DFT results

Formula & Space group & System & Theory & Remark & Result \\
\hline
diamond-cubic Ge & Fd-3m & B on Ge's site next to P on Ge's site, at the measured lattice, charge 0, atom: B with 1 P at 2.06 Å and 3 Ge at 2.17 Å, part of the defect & r²SCAN & - & ground-state Bader charge of B -0.06 e \\
ruthenium aluminide & Pm-3m & one Cl atom captured by the Al monovacancy, 8 Ru and 6 Al around the Cl atom, energy to form the vacancy counted, Cl$_2$ gas as the Cl source, removed Al placed in a pure Al reservoir & r2SCAN+rVV10 on rescaled r2SCAN geometries & not checked against measurements & solution energy E$_{sol}$ excluding zero-point energy 4.12 eV; energy of dissolution (r2SCAN ZPVE included) 4.13 eV \\
gaseous Pd(OH)⁺ & - & triplet, cation of: hydroxopalladium & ωB97X-D3(BJ) & - & ZPVE 0.307 eV \\
H-terminated Si$_{0.5}$Ge$_{0.5}$(100)-(2×1) (one H per dimer atom) & - & C atom (in C3H7O2; bonded to 2 H and 2 C) of reacted EtCOOH (turned into C3H7O2 (with H from the slab, on Si)), adsorbate coverage of 0.82 per nm² & HSE06 ΔSCF on r2SCAN+rVV10 geometries & not checked against measurements; one random arrangement of the alloy; other products may be lower & core-level C 1s binding-energy shift (relative to C bonded to 2 H and 2 C in gaseous EtCOOH) -1.58 eV \\
gaseous Al(allyl)2⁺ & - & singlet, cation of: bis(allyl)aluminium & ωB97X-D3(BJ) & - & shortest Al–C bond length (central atom to ligand) 1.936 Å; longest Al–C distance from the central atom to a ligand 2.265 Å; allyl-Al-allyl angle 144 degrees \\
free-standing (100) slab of polar orthorhombic (Pca21) ZrO$_2$ with 8 cation layers & - & polar c axis, bare surfaces & r2SCAN on r2SCAN+rVV10 geometries & not checked against measurements & surface energy σ (mean of both faces) 1.5 J m⁻²; relative energy with the bulk monoclinic (P21/c) phase set to zero 353.5 meV per cation; E(parent bulk) − E(monoclinic P21/c bulk) 50.0 meV per cation; abs. face-to-face vacuum-level offset 0.00 eV \\
low-density amorphous structure of InGaZnO$_4$ at 5.53 grams per cubic centimetre & - & O atom (bonded to 2 In and 1 Zn; 3.00 Å from the defect) at an O vacancy holding two H (charge 0; as two H on metals; the missing O was bonded to 2 In and 1 Zn; nearest metals In at 2.0 Å, Zn at 2.1 Å, In at 2.1 Å, Zn at 3.6 Å and Zn at 3.6 Å) & r²SCAN & not checked against measurements; a learned potential made the glass; with the core hole its sign may differ & initial-state O 1s core-level binding energy shift relative to the O average in the defect-free film -0.27 eV; O 1s binding energy shift in the initial-state approximation, relative to the same atom without the defect 0.14 eV \\
Mg/Ti co-doped zinc-blende AlN (16.7% Mg and 16.7% Ti, as fractions of cation sites) & - & fully relaxed Al$_{32}$Mg$_8$Ti$_8$N$_{48}$ supercell, one special quasi-random structure & GGA-PBEsol & the same calculation in HSE06 missed its lab check & calculated E$_{gap}$ (counting any defect levels) 1.8 eV \\
gas-phase ion-pair formation e⁻ + Ru(CO)3(PMe3) → Ru(CO)3⁻ + PMe3⁺ + e⁻ & - & - & r2SCAN-D4//ωB97X-D3(BJ) & not checked against measurements & thermodynamic energy threshold E$_{thr}$ at 0 K 7.75 eV \\
hexagonal lanthanum oxide & - & Ta$_\text{i}$ defect & r2SCAN with HSE06 band edges & a lower state may be missing; spin-orbit coupling matters here, and is left out; less sure for a partly filled d or f shell; r2SCAN misplaces the host's 4f levels; an unsure finite-size correction; the host's gap may be too narrow & (5+/3+) level relative to the valence band maximum 3.24 eV; (5+/3+) level's depth below the conduction band minimum 2.05 eV \\
L12 ZrPt3 & Pm-3m & r2SCAN structure & r²SCAN & - & ρ₀λ product (constant mean free path approximation) 62.2 ×10⁻¹⁶ Ω m² \\
interstitial O at the asymmetric 35.4° grain boundary (1 -4 1)/(-11 -4 5) (Σ27) in bcc Mo & - & site ranked 64 of 87 from the most stable by a learned potential, 0.79 solute atoms per nm² & r²SCAN & not checked against measurements; the solute changed the boundary's structure & segregation energy relative to the most stable bulk Mo site (negative = bound) -1.26 eV \\
(2×1) Si(100) with H on every dimer atom, one each & - & etch step (*Si)2(*SiH)SiF + H2O2(g) → (*Si)2SiF(OH) + *SiH(OH) (H2O2 breaking the Si-Si dimer bond), in-plane supercell area: 1.18 nm2 & RPBE//r2SCAN+rVV10 & r2SCAN+rVV10 missed its lab check on barriers; a higher saddle may lie on the way; a lower path may exist; a structure isn't fully relaxed; other bonds change too & forward barrier measured from an intermediate 2.14 eV; energy of the TS referenced to the separated reactants 1.30 eV; backward barrier from an intermediate 6.11 eV \\
AlH(EtCp) adsorbed on Al/Co-terminated CoAl(110) & - & - & RPBE//rev-vdW-DF2 & the same calculation in rev-vdW-DF2 missed its lab check; some starts fell apart, so it may be short-lived & energy of formation from Al(s), CH$_4$(g) and H$_2$(g) 7.37 eV \\
monoclinic Ga$_2$O$_3$ (β phase, C2/m) with a substitutional Ge density of 9.5×10²⁰/cm³ (2.5% of the Ga lattice sites) & - & r2SCAN cell dimensions of the dopant-free crystal, periodic neutral dopants on 4-coordinate sites with O ligands, local point group m, spin-orbit effects excluded & HSE06 on r2SCAN geometries & not checked against measurements; another form is close in energy, and other methods may prefer it & E$_F$ − E$_C$ (rigid-band approximation, undoped host at the same electron concentration) 1.044 eV; Fermi-level density of states N(E$_F$) for the same number of electrons in rigid host bands 1.7e+21 per eV per cm³ \\
gaseous BMe & - & name: methylboron & binary-encounter-Bethe (BEB) theory on Hartree-Fock orbitals with an ωB97M-V threshold & not checked against measurements & Maxwellian electron-impact ionization rate coefficient at T$_e$ = 2 eV 3e-16 m³/s; Maxwellian electron-impact ionization rate coefficient at T$_e$ = 3 eV 1.8e-15 m³/s; Maxwellian electron-impact ionization rate coefficient at T$_e$ = 5 eV 9.4e-15 m³/s; Maxwellian electron-impact ionization rate coefficient at T$_e$ = 10 eV 4.2e-14 m³/s \\